Task: estimate the PBEsol result for CaZrSi₂ in Amm2 (fixed SrZrSi₂ cell).
Answer: avg. NN distance rNN 2.688 Å and average distance from the Ca site to its 5 nearest neighbors 2.991 Å

Task: estimate the PBEsol result for a nanosheet of TaMoS₂Se₂.
Answer: avg. NN distance rNN 2.462 Å, geometric thickness (center to center of the outermost atoms) 3.342 Å, unit-cell edge length a 3.298 Å, lattice constant b 5.704 Å and average distance from the Ta site to its 6 nearest neighbors 2.520 Å

Q: What does PBEsol give for CaZn₂P₂ in P3̄m1 (ε = -3% along [0001], all other strain components zero)?
A: The avg. NN distance rNN is 2.493 Å, the minimum distance from Zn to its nearest neighbors is 2.403 Å and the first-shell Zn bond distance (max.) is 2.463 Å.

Task: estimate the PBE+D3(BJ) result for W₃ReS₂Se₆ in Pm (biaxially strained by +1.5% in the (001) plane, cell otherwise fixed).
Answer: avg. NN distance rNN 2.490 Å, minimum distance from S to its nearest neighbors 2.425 Å and first-shell S bond distance (max.) 2.430 Å

Task: estimate the r2SCAN result for Ag₂Cu₃ in R3̄m (applied [11̄00]–[0001] shear of +3.38%).
Answer: avg. NN distance rNN 2.566 Å, minimum distance from Ag to its nearest neighbors 2.695 Å and first-shell Ag bond distance (max.) 3.040 Å

Q: What does PBEsol give for Sc₄Te₂Se in R3̄m (biaxially strained by -3% in the (0001) plane, cell otherwise fixed)?
A: The avg. NN distance rNN is 2.765 Å, the minimum distance from Sc to its nearest neighbors is 2.634 Å and the first-shell Sc bond distance (max.) is 3.164 Å.

Q: What does PBE give for a sheet of FeCl3 (remark: not the ground state)?
A: The avg. NN distance rNN is 2.403 Å, the geometric thickness (center to center of the outermost atoms) is 2.762 Å, the unit-cell edge length a is 6.193 Å and the average distance from the Fe site to its 6 nearest neighbors is 2.403 Å.

Task: estimate the rVV10 result for SnZnS₂ in P6̄m2 (fixed PbZnS₂ cell).
Answer: avg. NN distance rNN 2.473 Å and average distance from the Sn site to its 3 nearest neighbors 2.667 Å

Task: estimate the LDA result for orthorhombic MgSiN₂ (applied [010]–[001] shear of +4.5%).
Answer: avg. NN distance rNN 1.815 Å, minimum distance from N to its nearest neighbors 1.718 Å and first-shell N bond distance (max.) 1.759 Å

Task: estimate the PBE result for orthorhombic BaI2 in Pnma (+4.5% biaxial strain in the (001) plane, other dimensions held).
Answer: avg. NN distance rNN 3.548 Å, minimum distance from I to its nearest neighbors 3.511 Å and first-shell I bond distance (max.) 3.747 Å

Q: What does PBE give for a nanosheet of AlIn₄GaS₆?
A: The avg. NN distance rNN is 2.421 Å, the geometric thickness (center to center of the outermost atoms) is 4.980 Å, the unit-cell edge length a is 6.622 Å and the average distance from the S site to its 3 nearest neighbors is 2.484 Å.

Q: What does PBE give for Zn₇SeTe₆ in R3̄m (fixed Cd₇SeTe₆ cell)?
A: The avg. NN distance rNN is 2.749 Å and the average distance from the Zn site to its 6 nearest neighbors is 3.083 Å.

Task: estimate the PBEsol result for a nanosheet of GeSSe.
Answer: avg. NN distance rNN 2.465 Å, geometric thickness (center to center of the outermost atoms) 2.892 Å, unit-cell edge length a 3.486 Å and average distance from the Ge site to its 6 nearest neighbors 2.479 Å

Task: estimate the PBE result for Hf8O13 in R-3 (on the lattice of Ti8O13).
Answer: avg. NN distance rNN 1.970 Å and average distance from the Hf site to the atoms in its nearest-neighbour shell 2.049 Å

Q: What does PBE give for ordered Hf₀.₆Ti₀.₄N in R3̄m (biaxially strained by -2.4% in the (0001) plane, cell otherwise fixed)?
A: The avg. NN distance rNN is 2.167 Å, the minimum distance from Ti to its nearest neighbors is 2.137 Å and the first-shell Ti bond distance (max.) is 2.149 Å.

Task: estimate the PBE+D3(BJ) result for ZrMoS4 in P-6m2 (+1.5% uniaxial strain along [11-20], other dimensions held).
Answer: avg. NN distance rNN 2.487 Å, minimum distance from Zr to its nearest neighbors 2.530 Å and first-shell Zr bond distance (max.) 2.531 Å

Q: What does PBE give for Ta₂Co in I4/mcm (biaxially strained by +2% in the (001) plane, cell otherwise fixed)?
A: The avg. NN distance rNN is 2.599 Å, the minimum distance from Co to its nearest neighbors is 2.488 Å and the first-shell Co bond distance (max.) is 2.654 Å.

Q: What does LDA give for ordered CsGeCl₁.₅Br₁.₅ in Cm (applied [001]–[010] shear of +1.5%)?
A: The avg. NN distance rNN is 2.756 Å, the minimum distance from Cs to its nearest neighbors is 3.587 Å and the first-shell Cs bond distance (max.) is 3.871 Å.

Q: What does PBEsol give for NbCrN2 in Pmm2 (+2.4% uniaxial strain along [001], other dimensions held)?
A: The avg. NN distance rNN is 2.115 Å, the minimum distance from N to its nearest neighbors is 2.099 Å and the first-shell N bond distance (max.) is 2.181 Å.

Task: estimate the PBE result for FeCoNi₂ in Pmm2 (ε = +1% along [001], all other strain components zero).
Answer: avg. NN distance rNN 2.490 Å, minimum distance from Ni to its nearest neighbors 2.477 Å and first-shell Ni bond distance (max.) 2.620 Å

Task: estimate the PBE result for GaAs (ε = +4.5% along [110], all other strain components zero).
Answer: avg. NN distance rNN 2.505 Å, minimum distance from As to its nearest neighbors 2.505 Å and first-shell As bond distance (max.) 2.548 Å

Q: What does PBEsol give for ordered Ga₀.₅Al₀.₅N in P3m1 (biaxially strained by +2% in the (0001) plane, cell otherwise fixed)?
A: The avg. NN distance rNN is 1.932 Å, the minimum distance from Ga to its nearest neighbors is 1.963 Å and the first-shell Ga bond distance (max.) is 1.979 Å.

Task: estimate the PBE+D3(BJ) result for MoReTe₄ in Cm (applied [010]–[100] shear of +0.75%).
Answer: avg. NN distance rNN 2.684 Å, minimum distance from Re to its nearest neighbors 2.650 Å and first-shell Re bond distance (max.) 3.392 Å

Q: What does PBEsol give for Si₂CGe in Pmn2₁ (biaxially strained by +1.5% in the (001) plane, cell otherwise fixed)?
A: The avg. NN distance rNN is 2.034 Å, the minimum distance from C to its nearest neighbors is 1.929 Å and the first-shell C bond distance (max.) is 2.007 Å.